With RPBE, we obtain for diffusion of the pair of substitutional Ti and a vacancy on Ni sites along the Σ7 (321)[-111] symmetric tilt grain boundary in CsCl-type NiAl (remark: not checked against measurements) a segregation energy from the same defect in bulk NiAl (negative if bound) of -1.00 eV.